D022 ZrAl3; r2SCAN; volume: 17.4 Å³/atom